formula & space group & case & method & result & experimental value \\
\hline
AlInSc₂N₄ & P4/mmm & - & PET-OMAD-S (machine-learned potential) & GH 129.8 GPa; Hill Young's modulus EH 318.4 GPa; elastic constant C11 408.9 GPa; elastic constant C12 81.91 GPa; elastic constant C13 116.9 GPa; elastic constant C33 304.2 GPa & - \\
NiLu₄Mg & F4̄3m & - & DFT (PBE) & net magnetic moment μ 0.00 Bohr magnetons per atom & - \\
cubic perovskite GeTiO₃ & - & - & DFT (PBE) & mean atomic volume 11.7 Å3/atom & - \\
Mg2AgCd & Fm-3m & - & DFT (PBEsol) & electronic DOS in a window of about ±0.2 eV centered on the Fermi energy 0.275 states/eV per atom; average band velocity magnitude at EF 12.62 10⁵ m/s; GH 23.38 GPa; Hill Young's modulus EH 62.39 GPa; elastic constant C11 71.27 GPa; elastic constant C12 58.53 GPa & - \\
Al₂InSc₂N₅ & Immm & at 4.5 GPa & SevenNet-l3i5 (machine-learned potential) & mean atomic volume 10.6 Å3/atom & - \\
antimony sulphoiodide (SbSI) & Pnma & - & PBE+D3(BJ) & computed smallest direct gap 1.660 eV & smallest direct gap 1.88 eV (paraelectric, along c, 298 K, E parallel to c, absorption edge) \\
Ru₂Y₂GeSi & Pmn2₁ & +1% uniaxial strain along [100] & DFT (PBE) & computed bandgap 0.00 eV & - \\
AlFeBi₂O₆ & R3 & - & DFT (PBEsol) & elastic constant C44 49.33 GPa; maximum local spin moment 3.950 Bohr magnetons; ν (Hill average) 0.309; polycrystalline longitudinal elastic wave velocity vl 4.867 km/s; transverse elastic wave velocity in the polycrystal 2.560 km/s; Debye temperature from elastic constants 375.2 K & - \\